Q: What does r2SCAN on r2SCAN+rVV10 geometries give for a vacuum-separated ZrO₂ (110) slab containing 8 cation layers and constructed from the monoclinic structure (space group P21/c) (with 1 HCl taken up on each face per 39 Å² cell) (remark: not checked against measurements)?
A: The E_surf (mean of both faces, relative to the crystal and free HCl at 0 K) is 0.55 J m⁻², the E_form from bulk monoclinic P21/c and free molecular HCl at 0 K is 166.3 meV per cation and the binding energy per adsorbed HCl relative to the pristine film (negative for favorable binding) is -2.258 eV.

Q: What does LDA on r2SCAN+rVV10 geometries give for a polar o-phase (Pca21) HfO₂ (111) film with 5 layers of metal ions and vacuum on both sides (polar axis c, at -1.5% biaxial strain, with 1 × (OH⁻ added on the positive face and H⁺ added on the negative face) per 44 Å² cell) (remark: not checked against measurements)?
A: The E_surf (mean of both faces, relative to the equally strained crystal and free H2O at 0 K) is 1.08 J m⁻², the energy relative to the bulk monoclinic (P21/c) phase without strain and free H2O at 0 K is 341.9 meV per cation, the E_rel of the parent bulk at equal strain (ref. unstrained bulk m-phase, P21/c) is 48.7 meV per cation and the H₂O adsorption energy per pair of charges placed on the faces, relative to the clean slab (negative if exothermic) is -2.996 eV.